DFT results

We ran DFT (PBEsol) on Pb2LiCuS2F2 (P-4m2) (-1.2% biaxial strain in the (001) plane) and found that its conduction-band effective mass is 0.43 m₀.

When the Mg-Nb-Ru-Al compound MgNbRuAl (F-43m) is calculated with DFT-LDA, the conduction-band effective mass is 0.28 m₀.